Computed values

Formula; Symmetry; Functional; Vibrational Helmholtz energy A_vib at 50 K [meV per atom]; Vibrational Helmholtz energy A_vib at 100 K [meV per atom]; Vibrational Helmholtz energy A_vib at 200 K [meV per atom]; Vibrational Helmholtz energy A_vib at 298 K [meV per atom]; Vibrational Helmholtz energy A_vib at 600 K [meV per atom]; Vibrational Helmholtz energy A_vib at 1000 K [meV per atom]
Cu5O2(PO4)2; P-1; r²SCAN; 79; 77; 68; 51; -32; -196
Ag3TaSe2S2; Cmm2, no. 35; r2SCAN+rVV10; 28; 21; -4; -41; -194; -457
MgSe (magnesium selenide); R3m, no. 160; r2SCAN+rVV10; 35; 31; 13; -16; -146; -378
GdCrO4 (gadolinium chromate(V)); I4_122, no. 98; r2SCAN+U; 68; 66; 56; 38; -53; -228
Na3Rh(NO2)6; R-3m; r²SCAN; 95; 93; 82; 64; -22; -187
IrSn2; Fm-3m, no. 225; r²SCAN; 22; 16; -9; -45; -202; -469
MgAgAs-type ErAuSn; -; r²SCAN; 20; 13; -14; -52; -215; -491
CaScO(BO3); Pnma, no. 62; r²SCAN; 87; 86; 79; 66; -7; -157
CaSnB2S6; R-3; r²SCAN; 56; 53; 39; 16; -92; -291
Mo3S4; P-1; r²SCAN; 49; 47; 37; 17; -82; -272
Ag2MoO4; Fd-3m; r²SCAN; 51; 46; 26; -4; -131; -357
CaLa4Si3O13; P63; r²SCAN; 73; 72; 62; 45; -42; -212
MnThTe3; Cmcm, no. 63; r2SCAN+rVV10; 18; 11; -19; -60; -230; -516
ScSe2; C2/m, no. 12; r²SCAN; 30; 26; 6; -24; -160; -400
pyroxene CaMnGe2O6; -; r2SCAN+U; 69; 67; 58; 42; -44; -213
ordered ScSe0.2S0.8; R-3m, no. 166; r²SCAN; 39; 37; 22; -2; -119; -332
KCaBe2(BO3)2F; P-31c, no. 163; r²SCAN; 99; 98; 92; 79; 11; -129
BaMnSbF; P4/nmm, no. 129; r2SCAN+rVV10; 26; 22; -1; -34; -180; -433
low-temperature phase MnBi; P63/mmc; r²SCAN; 19; 12; -17; -58; -226; -509
In2SiSeS2; P-1, no. 2; r2SCAN+rVV10; 31; 23; -4; -41; -197; -463
SrFeIrO6; P312; r2SCAN+U; 64; 62; 52; 33; -58; -235
CuPtWO6; Pc, no. 7; r²SCAN; 71; 70; 61; 46; -37; -201
NaErS2; R-3m, no. 166; r²SCAN; 33; 30; 13; -15; -143; -372
KNaLaTaO5; P4/nmm, no. 129; r²SCAN; 55; 53; 40; 18; -85; -279
CaBi2Te4; R-3m, no. 166; r2SCAN+rVV10; 16; 8; -24; -68; -246; -542
stannite copper zinc germanium selenide; I-42m, no. 121; r²SCAN; 27; 23; 1; -32; -176; -427
CsOsF8; P4/nmm, no. 129; r²SCAN; 56; 51; 33; 7; -109; -319
sulphohalite (Na6(SO4)2ClF); -; r²SCAN; 71; 69; 57; 38; -57; -237
Sn3Se4; R-3m, no. 166; r2SCAN+rVV10; 19; 12; -16; -55; -221; -502
spinel MgSc2Te4; -; r2SCAN+rVV10; 25; 19; -5; -41; -193; -455
BaMnGe; P4/nmm, no. 129; r²SCAN; 22; 16; -9; -46; -202; -470
Ge4SeS3; P-1; r2SCAN+rVV10; 31; 26; 6; -25; -162; -404